DFT-LDA run on HgB2C8N8 (space group P-3m1), two-dimensional crystal, number of layers: 2 finished: cleavage energy Ecl = 0.31 J m-2
DFT-LDA run on MnPt3O8 (space group R-3m), two-dimensional crystal, 1-layer (remark: not the ground state) finished: cleavage energy Ecl = 0.18 J m-2
HSE06+D3 run on ZrSnS4 (space group Cm), sheet, 2 layers finished: cleavage energy Ecl = 0.23 J m-2
r2SCAN+D3(BJ) run on Hf2Zr2TiSe10 (space group Cm), sheet, 2 layers finished: cleavage energy Ecl = 0.38 J m-2